With r2SCAN+rVV10, we obtain for a (001)-oriented surface of GeHgRb₂Te₆Zn₂ (C2/c) a γ_surf of 0.2 J/m2.
With r2SCAN+rVV10, we obtain for the (01-18) surface of SbAsSe3 (R3m) a γ_surf of 0.3 J/m2.
With r²SCAN, we obtain for the (10-10) surface of AgZn3 (P-6m2) a γ_surf of 0.8 J/m2.
Calculations on a (0001)-oriented surface of ruthenium osmium silicide (Ru₃OsSi₄) (R3) with r²SCAN (remark: may be polar) yield a γ_surf of 2.6 J/m2.
Calculations on the (100) surface of Li2BaSiSe4 (I-42m) with r2SCAN+rVV10 yield a γ_surf of 0.5 J/m2.
With r2SCAN+rVV10, we obtain for a (101̄0)-oriented surface of cobalt aluminum rhodium sulfide (Co₂AlRh₃S₈) (R3̄m) a γ_surf of 1.4 J/m2.
With r²SCAN, we obtain for a (114)-oriented surface of potassium tantalum nitride (KTaN₂) (I4̄2d) (remark: may be polar) a γ_surf of 1.6 J/m2.
With r2SCAN+rVV10, we obtain for the (110) surface of InGa3N4 (P-43m) a γ_surf of 2.0 J/m2.
Calculations on a (101)-oriented surface of thallium gallium iodide (TlGa₂I₃) (P2₁/m) with r2SCAN+rVV10 yield a γ_surf of 0.2 J/m2.
Calculations on the (310) surface of RuBe3 (Pmma) with r²SCAN (remark: may be polar) yield a γ_surf of 2.8 J/m2.
Calculations on a (110)-oriented surface of iron antimonide (FeSb₂) (Pnnm) (no spin) with PBEsol yield a γ_surf of 1.2 J/m2.
With r2SCAN+rVV10, we obtain for a (101̄7)-oriented surface of intermetallic Cs₄BeBi₂ (R3̄m) a γ_surf of 0.2 J/m2.
With r²SCAN, we obtain for a (21̄1̄2)-oriented surface of hafnium oxide (Hf₆O) (P3̄1c) a γ_surf of 2.1 J/m2.
Calculations on the (10-1) surface of AgCuF5 (C2/c) with r²SCAN (remark: may be polar) yield a γ_surf of 0.5 J/m2.
With r²SCAN, we obtain for a (102)-oriented surface of tantalum phosphide (TaP) (I4₁md) a γ_surf of 2.7 J/m2.
Calculations on a (150)-oriented surface of zirconium telluride (ZrTe₃) (Cmcm) with r2SCAN+D4 (remark: perhaps lowered by a distortion) yield a γ_surf of 0.2 J/m2.
With r²SCAN, we obtain for a (213̄1)-oriented surface of intermetallic SrHgZn₄ (P6̄m2) a γ_surf of 0.8 J/m2.
With r²SCAN, we obtain for a (0001)-oriented surface of BrClNa₂Rb₂Sb₂Sn₂ (R3m) (remark: may be polar) a γ_surf of 0.3 J/m2.
With r²SCAN, we obtain for a (101)-oriented surface of vanadium molybdenum oxide (VMoO₅) (P4/n) (remark: perhaps lowered by a distortion) a γ_surf of 0.3 J/m2.
With r²SCAN, we obtain for the (130) surface of YMnC2 (Cmcm) a γ_surf of 1.6 J/m2.
With PBEsol, we obtain for the (101) surface of TaV7O (I-4m2) a γ_surf of 2.5 J/m2.
Calculations on a (0001)-oriented surface of B₂CsO₆Ta (R3̄m) with r²SCAN yield a γ_surf of 0.3 J/m2.
Calculations on the (210) surface of NaNbO3 (Pmc21) with r²SCAN yield a γ_surf of 0.9 J/m2.
Calculations on a (011̄2)-oriented surface of tantalum niobium nitride (TaNbN₃) (R3̄) with r²SCAN yield a γ_surf of 1.6 J/m2.
With r²SCAN, we obtain for a (001)-oriented surface of titanium tantalum tungsten boride (TiTa₅W₅B₂) (Amm2) a γ_surf of 3.5 J/m2.
Calculations on a (112̄0)-oriented surface of intermetallic Cr₄Ga (R3̄m) with r²SCAN yield a γ_surf of 2.1 J/m2.
With r2SCAN+rVV10, we obtain for a (001)-oriented surface of cadmium indium tin arsenide (CdIn₂SnAs₄) (I4̄) a γ_surf of 0.8 J/m2.
Calculations on a (112̄0)-oriented surface of strontium magnesium silicide (Sr₃Mg₆Si₅) (P6₃/m) with r²SCAN (remark: may be polar) yield a γ_surf of 0.9 J/m2.
With r2SCAN+rVV10, we obtain for a (121)-oriented surface of Br₂ClI₃NbTl (P1) a γ_surf of 0.1 J/m2.
With r2SCAN+rVV10, we obtain for the (100) surface of Er2HfS5 (C2/m) a γ_surf of 0.4 J/m2.
With r²SCAN, we obtain for the (10-17) surface of Ba6PtHf5O18 (R-3m) (remark: may be polar) a γ_surf of 1.2 J/m2.
With r²SCAN, we obtain for a (112̄0)-oriented surface of cadmium beryllium selenide (CdBe₅Se₆) (R3) a γ_surf of 0.4 J/m2.